Computed values

Formula  Space group  Case  Method  Theoretical minimum vertical band gap [eV]  experimental value
cinnabar-type mercury(II) selenide  #152  under biaxial strain of +3% in the (10-10) plane  GW (G₀W₀@PBE)  1.188  unstrained HgSe (F-43m): band gap 0.0 eV (zero-gap material)
ordered Sn0.2Si0.8C  #44  +1% biaxial strain in (001), no Poisson relaxation  DFT (LDA)  0.992  -